Computed values

formula  case  functional  remark  result
reaction Ni(CH3NC(CH3)NCH2)(Me-amd)* → Ni(Me-amd)* + CH3NC(CH3)NCH2* on Al-terminated NiAl(100)  Me-amd: N,N'-dimethylacetamidinate  rev-vdW-DF2  this method missed its lab check; an earlier saddle may be higher  activation energy from the adsorbed reactant 0.94 eV
the reaction Ru(CH2CHCHCH2)(PhEt)* → Ru(CH2CHCHCH)(PhEt)* + H* on Ru(0001) precovered with 7.5 H per nm²  1.59 nm² cell, PhEt: ethylbenzene  r2SCAN+rVV10//rev-vdW-DF2  the same calculation in rev-vdW-DF2 missed its lab check on clean surfaces' barriers; a bond is so stretched that an adsorbate may be little more than its pieces; the barrier may be far too high, as the path may not begin at the reactant's lowest pose  activation energy from the adsorbed reactant 0.75 eV
reaction Rh(C2H4)2(acac)* → Rh(C2H4)2* + acac* on Rh(211) precovered with 4.5 Si per nm²  1.78 nm² cell, acac: acetylacetonate  rev-vdW-DF2  this method missed its lab check on clean surfaces' barriers  activation energy from the adsorbed reactant 0.51 eV; E_a,app (from the gas-phase reactant) -2.42 eV
reaction SiH2C(CH3)(NCH3)2* → Me-amd* + SiH2* on Ni/Si-terminated NiSi(010) (axes b < a < c)  Me-amd: N,N'-dimethylacetamidinate  rev-vdW-DF2  this method missed its lab check  activation energy from the adsorbed reactant 0.33 eV
the reaction Cu(P(CH3)3)(Cp)* → Cu(P(CH3)3)* + (Cp)* on Al-terminated θ-CuAl2(001) precovered with 21.9 Cu per nm²  1.83 nm² cell  rev-vdW-DF2  this method missed its lab check on clean surfaces' barriers; an adsorbate's ring lies on the surface, and has nearly left its metal; it may split as it lands; the layer has a lower arrangement that the search missed; the saddle has no imaginary mode on a rigid slab; the layer is metastable  activation energy from the adsorbed reactant 0.03 eV
the reaction HCOOH* → HCOO* + H* on Mo(110) precovered with 7.1 CO per nm²  1.12 nm² cell  RPBE//rev-vdW-DF2  the layer rearranges into a higher form than its reference, and a lower one may exist  activation energy from the adsorbed reactant 0.44 eV; reverse activation energy relative to the separately adsorbed products 1.35 eV; change in transition-state energy from the clean surface, with both energies relative to the gas 0.31 eV
reaction AlCpCl2* → AlCpCl* + Cl* on Al/Cu-terminated η2-CuAl(001) (axes b < c < a)  -  RPBE//rev-vdW-DF2  -  activation energy from the adsorbed reactant 0.10 eV; E_a,app (from the gas-phase reactant) -0.87 eV
reaction Ir(MeCp)(cod)* → Ir(cod)* + (MeCp)* on Ir(111) precovered with 3.7 NH per nm²  1.61 nm² cell, cod: 1,5-cyclooctadiene  optB88-vdW//rev-vdW-DF2  the same calculation in rev-vdW-DF2 missed its lab check on clean surfaces' barriers; the layer has a lower arrangement that the search missed; the barrier may be too high, as the path starts above the reactants' lowest state; the search may have missed a lower arrangement of the layer; the saddle is mainly another motion than the bond's breaking  activation energy from the adsorbed reactant 1.51 eV; E_a,app (from the gas-phase reactant) 0.24 eV
dissociation of Ni(CH3NC(CH3)NCH2)* into Ni* and CH3NC(CH3)NCH2* on Al-terminated Ni2Al3(10-11)  -  optB88-vdW//rev-vdW-DF2  the same calculation in rev-vdW-DF2 missed its lab check; the saddle has no imaginary mode on a rigid slab  activation energy from the adsorbed reactant 0.65 eV
reaction SiH3N(CH3)2* → N(CH3)2* + SiH3* on Si-terminated CoSi2(111) precovered with 3.4 (EtCp) per nm²  1.49 nm² surface supercell  optB88-vdW//rev-vdW-DF2  the same calculation in rev-vdW-DF2 missed its lab check on clean surfaces' barriers; the layer has a lower arrangement that the search missed  activation energy from the adsorbed reactant 1.42 eV; E_a,app (from the gas-phase reactant) 0.86 eV
formation of SiHCl2* and H* from SiH2Cl2* on the Co/Si-terminated CoSi(100) slab at an initial coverage of 13.7 Si* per nm²  1.17 nm² surface supercell  RPBE//rev-vdW-DF2  the reactant is unbound in this method, so this means little  activation energy from the adsorbed reactant 0.60 eV
reaction SiIN(C(CH3)(NCH3))(CH3)* → Me-amd* + SiI* on Sc/Si-terminated ScSi(010) (axes c < a < b)  Me-amd: N,N'-dimethylacetamidinate  r2SCAN+rVV10//rev-vdW-DF2  the same calculation in rev-vdW-DF2 missed its lab check; the path may rise further; the barrier may be far too high, as the path may not begin at the reactant's lowest pose; only an estimate, as no saddle converged; further bonds break past the saddle  activation energy from the adsorbed reactant 1.32 eV